Simulation summary

Q: What does PBEsol give for BaPd2Ga (R-3m)?
A: The elastic constant C13 is 33.85 GPa, the elastic constant C33 is 82.51 GPa, the elastic constant C44 is 13.95 GPa, the Drude plasma energy (mean over directions) is 4.522 eV, the Drude plasma energy (in the basal plane) is 5.238 eV and the resistivity times mean free path, ρλ (mean over directions) is 14.18 10⁻¹⁶ Ω m².

Task: estimate the vdW-DF2 result for YRh₂AlGa (#42).
Answer: density of states within about 0.4 eV of the Fermi level 0.537 states/eV per atom and energy of mixing from YRh2Ga2 and YRh2Al2 in the I4/mmm structure -8.284 meV/atom